First-principles data

| Crystal | Space group | Functional | Result |
|---|---|---|---|
| Sr2H3(NH2) | Imm2 | r2SCAN meta-GGA | ε_elec from r2SCAN 2.61 |
| Ag1 Cu1 O6 Se2 | P2₁/m | r2SCAN meta-GGA | mean atomic volume 12.7 Å^3/atom |
| Ca1 Ga1 N1 | P4/nmm | GGA-PBE | heat of formation -0.71 eV/atom |
| Fe2 Mn2 Ni1 Zn1 | P4/nmm | r2SCAN meta-GGA | largest atomic magnetic moment 3.60 μ_B; J_s 0.00 T; magnitude of the spin polarisation of the Fermi-level density of states 0.0 %; energy of the lowest non-ferromagnetic order relative to the ferromagnetic state -111.7 meV per magnetic atom |